Simulation summary

Sr5Si3H (I4/mcm) was studied in r²SCAN, where its Si 3p electron count per atom (filled states) equals 4.0, its DOS-weighted average of E − E_F over occupied Si 3p states equals -1.20 eV, its H 1s electron count per atom (filled states) equals 1.6 and its DOS-weighted average of E − E_F over occupied H 1s states equals -3.70 eV.
Within r²SCAN, Ir9W2V (P4/mmm) is found to have a V 3d electron count per atom (filled states) of 3.8, a DOS-weighted average of E − E_F over occupied V 3d states of -2.51 eV, a W 5d electron count per atom (filled states) of 4.8, a DOS-weighted average of E − E_F over occupied W 5d states of -4.30 eV, an Ir 5d electron count per atom (filled states) of 7.9 and a DOS-weighted average of E − E_F over occupied Ir 5d states of -4.02 eV.
Within r²SCAN, Al5Ti2Y (I4/mmm) is found to have an Y 4d electron count per atom (filled states) of 2.7, a DOS-weighted average of E − E_F over occupied Y 4d states of -2.22 eV, a Ti 3d electron count per atom (filled states) of 3.0, a DOS-weighted average of E − E_F over occupied Ti 3d states of -1.40 eV, an Al 3p electron count per atom (filled states) of 2.2 and a DOS-weighted average of E − E_F over occupied Al 3p states of -2.91 eV.
C18H24CuN12O10V2 (P-1) was studied in r2SCAN+rVV10, where its Cu 3d electron count per atom (filled states) equals 9.3, its occupied Cu 3d band center relative to the valence band maximum equals -2.10 eV, its V 3d electron count per atom (filled states) equals 3.0, its occupied V 3d band center relative to the valence band maximum equals -3.67 eV, its C 2p electron count per atom (filled states) equals 2.7 and its occupied C 2p band center relative to the valence band maximum equals -5.46 eV.
Within r²SCAN, Cu3La2Si5 (Ibam) is found to have a Si 3p electron count per atom (filled states) of 2.9 and a DOS-weighted average of E − E_F over occupied Si 3p states of -3.92 eV.
CaPtAuAl5 (Imm2) was studied in r²SCAN, where its Pt 5d electron count per atom (filled states) equals 9.1, its DOS-weighted average of E − E_F over occupied Pt 5d states equals -4.54 eV, its Au 5d electron count per atom (filled states) equals 9.5, its DOS-weighted average of E − E_F over occupied Au 5d states equals -6.24 eV, its Al 3p electron count per atom (filled states) equals 2.3 and its DOS-weighted average of E − E_F over occupied Al 3p states equals -3.83 eV.
NpYCs2O6 (R-3m) was studied in r²SCAN, where its Np 5f electron count per atom (filled states) equals 3.5, its occupied Np 5f band center relative to the valence band maximum equals -2.29 eV, its O 2p electron count per atom (filled states) equals 4.7 and its occupied O 2p band center relative to the valence band maximum equals -2.10 eV.
Within r²SCAN, Co8ZrY3 (R3m) is found to have an Y 4d electron count per atom (filled states) of 2.4, a DOS-weighted average of E − E_F over occupied Y 4d states of -2.46 eV, a Zr 4d electron count per atom (filled states) of 3.1, a DOS-weighted average of E − E_F over occupied Zr 4d states of -2.42 eV, a Co 3d electron count per atom (filled states) of 7.8 and a DOS-weighted average of E − E_F over occupied Co 3d states of -2.21 eV.